DFT results

compound & space group & case & theory & remark & result \\
\hline
wurtzite AlN & #186 & vacancy-gallium pair (V$_\text{N}$–Ga$_\text{Al}$), charge -2, spin 1/2, about Cs symmetry, nucleus: N with 4 Al at 1.86 to 1.94 Å, 3.55 Å from the atom with the most spin, mean of 2 alike & PBEsol on HSE06 geometries & - & isotropic part of the nitrogen-14 hyperfine tensor 25.3 MHz; ¹⁴N anisotropic hyperfine constant b (A∥ = a + 2b) 2.18 MHz; C$_{Q}$(¹⁴N) -0.22 MHz; local spin population from Voronoi analysis 0.054 electrons \\
BN & F-43m & B on N's site, charge +1, spin 1/2, about Cs symmetry, nucleus: N with 4 B at 1.52 to 1.58 Å, 2.64 Å from the atom with the most spin, mean of 2 alike & PBEsol on HSE06 geometries & the ground state is unsure & isotropic part of the nitrogen-14 hyperfine tensor 2.58 MHz; ¹⁴N anisotropic hyperfine constant b (A∥ = a + 2b) 2.54 MHz; local spin population from Voronoi analysis 0.038 electrons \\
rutile SnO2 & P42/mnm & F on O's site next to N on O's site, charge +1, spin 1/2, about C2v symmetry, nucleus: N with 3 Sn at 2.09 to 2.15 Å, part of the defect and with the most spin & HSE06 & - & isotropic part of the nitrogen-14 hyperfine tensor 32.4 MHz; ¹⁴N anisotropic hyperfine constant b (A∥ = a + 2b) 41.8 MHz; C$_{Q}$(¹⁴N) 4.02 MHz; asymmetry of the EFG tensor 0.05; local spin population from Voronoi analysis 0.938 electrons; N$_{s}$↑ − N$_{s}$↓ in the atom's PAW sphere 0.023 electrons \\
β-Si$_{3}$N$_{4}$ & #176 & cadmium incorporated on the silicon sublattice, charge 0, spin 1, about Cs symmetry, nucleus: N with 2 Si at 1.64 to 1.66 Å and 1 Cd at 2.03 Å, 3.41 Å from the atom with the most spin, mean of 2 alike & PBEsol on HSE06 geometries & - & isotropic part of the nitrogen-14 hyperfine tensor 1.14 MHz; ¹⁴N anisotropic hyperfine constant b (A∥ = a + 2b) 1.66 MHz; C$_{Q}$(¹⁴N) -1.39 MHz; local spin population from Voronoi analysis 0.076 electrons \\
HfO$_{2}$ & #29 & nitrogen-nitrogen pair (N$_\text{O}$–N$_\text{O}$), charge +1, spin 1/2, on the O site with 3 Hf at a mean 2.10 Å and the O site with 3 Hf at a mean 2.10 Å, about C1 symmetry, nucleus: N with 1 N at 1.37 Å and 4 Hf at 2.17 to 2.90 Å, part of the defect, 1.37 Å from the atom with the most spin & r2SCAN on HSE06 geometries & the electron may be partly the host's own; in a test radical the isotropic part was over 25% off the all-electron value & isotropic part of the nitrogen-14 hyperfine tensor 12.5 MHz; ¹⁴N anisotropic hyperfine constant b (A∥ = a + 2b) 14.2 MHz \\
wurtzite GaN & P63mc & Ca on Ga's site next to interstitial H, charge +1, spin 1/2, about C1 symmetry, nucleus: N with 4 Ga at 1.92 to 1.96 Å, 2.92 Å from the atom with the most spin & r2SCAN on HSE06 geometries & in a test radical the isotropic part was over 25% off the all-electron value & isotropic part of the nitrogen-14 hyperfine tensor 4.34 MHz; ¹⁴N anisotropic hyperfine constant b (A∥ = a + 2b) 4.02 MHz \\
α-Al2O3 & R-3c & Ge on Al's site next to N on O's site, charge -1, spin 1/2, about C1 symmetry, nucleus: N with 1 Ge at 1.79 Å and 3 Al at 1.84 to 1.93 Å, part of the defect, 1.79 Å from the atom with the most spin & r2SCAN on HSE06 geometries & this charge is never the stable one; in a test radical the isotropic part was over 25% off the all-electron value & isotropic part of the nitrogen-14 hyperfine tensor 28.1 MHz; ¹⁴N anisotropic hyperfine constant b (A∥ = a + 2b) 5.67 MHz \\
zircon (ZrSiO$_{4}$) & - & phosphorus-nitrogen pair (P$_\text{Si}$–N$_\text{O}$), charge +1, spin 1/2, about Cs symmetry, nucleus: N with 1 P at 1.63 Å and 2 Zr at 2.26 to 2.33 Å, part of the defect and with the most spin & r2SCAN on HSE06 geometries & in a test radical the isotropic part was over 25% off the all-electron value & isotropic part of the nitrogen-14 hyperfine tensor 48.9 MHz; ¹⁴N anisotropic hyperfine constant b (A∥ = a + 2b) 38.1 MHz \\
argutite (GeO$_{2}$) & - & nitrogen-fluorine pair (N$_\text{O}$–F$_\text{O}$), charge +1, spin 1/2, about C2v symmetry, nucleus: N with 3 Ge at 1.89 to 1.97 Å, part of the defect and with the most spin & r2SCAN on HSE06 geometries & in a test radical the isotropic part was over 25% off the all-electron value & isotropic part of the nitrogen-14 hyperfine tensor 62.3 MHz; ¹⁴N anisotropic hyperfine constant b (A∥ = a + 2b) 42.2 MHz \\